Calculated properties

Q: What does optB88-vdW give for GaInSSe (space group R3m, No. 160)?
A: The formation energy per atom is -0.54 eV per atom.

Task: estimate the DFT (LDA) result for NbAg3 (space group P4/nmm).
Answer: calculated band gap 0.00 eV

Task: estimate the PET-OMat-S (machine-learned potential) result for Zr2AuCu (space group I4/mmm) (remark: doubtful: it relaxed to a cell whose proportions differ from the given one's by over 8%; without LO-TO splitting).
Answer: maximum zone-center phonon frequency (no LO-TO splitting) 198 cm⁻¹

Q: What does r²SCAN+rVV10 give for Ni$_2$PdO$_4$ (space group Cmmm, No. 65) (remark: not the ground state)?
A: The largest atomic spin magnetic moment is 1.719 Bohr magnetons.

Q: What does PBEsol0 give for Mg$_2$Pb$_3$S$_5$ (space group R$\bar{3}$m, No. 166) (uniaxial strain ∥ [1$\bar{1}$00]: -2%)?
A: The volume per atom is 22.0 Å3/atom.

Q: What does DFT (r2SCAN) give for Pb$_6$S$_5$Se (space group C2/m, No. 12)?
A: The formation energy per atom is -0.69 eV per atom.

Task: estimate the HISS result for In (indium) (space group I4/mmm, No. 139) (uniaxial strain ∥ [001]: -1%).
Answer: density of states within about 0.2 eV of the Fermi energy 0.369 states/eV per atom and mean Fermi velocity ⟨v$_F$⟩ 17.91 10⁵ m/s

Q: What does DFT-PBEsol give for Sr$_4$ZnCdP$_2$As$_2$ (space group Pm, No. 6)?
A: The transverse wave speed c$_T$ in a polycrystalline solid is 1.933 km/s and the θ$_D$ from the mean sound velocity is 212.3 K.

Task: estimate the HISS result for ScMnAsO (space group P4/nmm, No. 129) (remark: doubtful).
Answer: volume per atom 16.3 Å3/atom

Task: estimate the r²SCAN+rVV10 result for Sc$_2$N (space group R$\bar{3}$m, No. 166) (remark: doubtful: it includes the strain energy of another functional's geometry).
Answer: relative energy E$_{rel}$ (reference: P63mc structure) 4.77 meV/atom

Q: What does rVV10 give for Ge2As2Te5 (space group P-3m1) (-2.25% uniaxial strain along [11-20]) (remark: without LO-TO splitting)?
A: The maximum zone-center phonon frequency (no LO-TO splitting) is 180 cm⁻¹.

Q: What does SG4 give for MgTaN$_2$ (space group R$\bar{3}$m, No. 166)?
A: The formation energy per atom is -1.15 eV per atom.

Task: estimate the PBEsol0 result for MgZn$_2$Se$_2$Te (space group Cmc2$_1$, No. 36).
Answer: calculated band gap 2.58 eV

Task: estimate the hybrid DFT (HSE06) result for Pt$_7$In (space group Fm$\bar{3}$m, No. 225).
Answer: volume per atom 15.6 Å3/atom

Task: estimate the DFT (r2SCAN) result for In2Al5P4As3 (space group R3m).
Answer: unit cell dimension a 4.011 angstrom, unit-cell parameter c 69.19 angstrom, volumetric mass density 3.686 g/cm^3 and mean NN distance 2.435 angstrom

Q: What does rVV10 give for YHBrI (space group P6$_3$mc, No. 186) (remark: without LO-TO splitting)?
A: The maximum zone-center phonon frequency (no LO-TO splitting) is 980 cm⁻¹.